crystal	case	functional	remark	result
Si	pair made of gold at a substitutional site and tellurium at a substitutional site, charge 0, spin 1/2, about Cs symmetry, nucleus: Si with 4 Si at 2.32 to 2.36 Å, 3.84 Å from the atom with the most spin, mean of 2 alike	r2SCAN on HSE06 geometries	the isotropic part lacks core polarization	isotropic hyperfine constant a(²⁹Si) -22.2 MHz; anisotropic HF interaction constant b for ²⁹Si (defined by A∥ = a + 2b) -2.81 MHz
Cu substituting for Mo at the coincidence interface of tetragonal MoSi2(110) with O-terminated α-quartz SiO2(0001)	most stable site, one solute atom per 1.59 nm², matched at 9:7 surface cells, rotated by 19°, SiO2 strained by 4.4% and 4%	r2SCAN	an idealized interface, with no sites tried inside the SiO2; the partner has distorted	shortest Cu–Si interatomic distance involving the solute 2.46 angstrom; shortest Cu–Mo interatomic distance involving the solute 2.68 angstrom; shortest Cu–O interatomic distance involving the solute 2.88 angstrom; net Bader charge of the Cu solute 0.03 e; volume of the Voronoi polyhedron around the Cu solute 16.7 Å3
Si-doped polar orthorhombic Hf0.25Zr0.75O2 (Pca2₁) with Si on 3.12% of cation sites	stress-free, one quasi-random Zr24Hf7SiO64 cell	r2SCAN+rVV10	-	effective coordination number around O 3.3; mean bond length around O 2.116 angstrom
a (001) superlattice of perovskite BaTiO3 and BaSnO3	2 and 2 cation planes in turn, stress-free, space group Amm2	PBEsol	not checked against measurements; its symmetry isn't settled	theoretical energy band gap 1.78 eV
gas-phase dissociative ionization e⁻ + Ni(MeCp)(OH) → Ni(OH)⁺ + MeCp + 2 e⁻	-	CCSD(T)//ωB97X-D3(BJ)	not checked against measurements	thermochemical threshold Eth(0 K) 12.25 eV
hydroxylated α-cristobalite SiO2(101) (single silanols, 4.9 OH/nm²)	surface O atom (bonded to H and Si, and to V of the adsorbate; level with the adsorbate-free surface's top heavy atom) beside the adsorbed product of the step O-VCl3* + H2O + H2O → O-VCl2(OH)* + HCl + H2O (earlier: VCl4 binds at O-H and loses Cl as HCl), coverage 0.61 per nm²	HSE06 ΔSCF on r2SCAN+rVV10 geometries	its lab check passed, but had no case like this; the product may have lower forms	O 1s BE (vs. E_vac of the adsorbate-free surface, one-point calibration to experiment) 539.41 eV; O 1s core-level shift with respect to the substrate line 1.46 eV
hydroxylated (-111) surface of monoclinic HfO2 with 2.3 terminal and 2.3 bridging OH groups per nm²	Al atom (in AlClHO; bonded to O and Cl, and to 2 O of the surface) of the adsorbed product of the step O-AlMeCl* + H2O → O-AlCl(OH)* + CH4 (earlier: AlMe2Cl monomer binds at O-H and loses Me as CH4), coverage 0.76 per nm²	r2SCAN+rVV10	the product may have lower forms	bond distance R(Al–O) 1.78 angstrom; bond distance R(Al–Cl) 2.10 angstrom; distance from Al to the nearest surface O atom 1.73 angstrom; maximum Al–O bond distance to the substrate 1.80 angstrom; perpendicular height above the outermost heavy atom of the adsorbate-free substrate 0.7 angstrom
wurtzite Zn0.67Mg0.33O with Se on 8.33% of the anion sites	stress-free, one quasi-random Zn32Mg16O44Se4 cell, uniform polarization reversal through the layered hexagonal structure	r2SCAN+rVV10	not checked against measurements	barrier height for polarization switching 107.1 meV per formula unit; energy of the switched state relative to the initial state, with the dopant sites unchanged 7.3 meV per formula unit; half the switched polarization along c 78.8 μC/cm²
rutile (TiO2)	pair made of fluorine on the oxygen site and a titanium vacancy defect, charge -3, atom: Ti with 5 O at 1.78 to 2.10 Å and 1 F at 1.95 Å, 1.9 Å from the defect	r2SCAN ΔSCF	such values missed their lab check, which had only other elements	Ti 2p binding energy shift with respect to the pristine bulk -0.11 eV; initial-state term of ΔEB(Ti 2p) (defective minus perfect crystal) -0.23 eV; screening contribution to the Ti 2p binding-energy shift with respect to the pristine crystal 0.12 eV
Ru(0001) surface with a monolayer of hydrogen adsorbed at fcc hollow sites	C atom (in a molecule with no bond to the surface; bonded to N and 2 C) of intact adsorbed aniline, coverage 0.99 per nm²	r2SCAN on r2SCAN+rVV10 geometries	a charge-transfer final state, so the main line may lie higher	Bader charge of C with the core hole (hole charge included) -0.81 e; adsorbate's uptake of Bader electrons in response to core ionisation (overstates the charge transfer) 0.41
near-interface H interstitial in the o-HfO2(100)/a-SiO2 stack	6.1 Å into the orthorhombic HfO2 from interface 2, bonded to 1 O at charge +1, bonded to 2 Hf at charge -1	HSE06	one site in one model	total spin magnetization in charge state -1 0.00 Bohr magnetons; d(H–Hf), shortest bond of the H atom, q = -1 1.941 angstrom; q_IAO(H), charge state -1 -0.22 e
alpha-Al2O3	rhenium on the aluminum site, net spin 2 μB at charge +2 and 3 μB at charge +1	HSE06	such energies were too low in their lab check	vertical PL energy, conduction band electron captured by the defect at q = +2 4.95 eV; vertical optical transition energy for electron ionization at q = +1 7.23 eV; vertical PL energy, valence band hole captured by the defect at q = +1 0.88 eV; optical ionization energy (vertical) for hole detrapping from charge +2 3.17 eV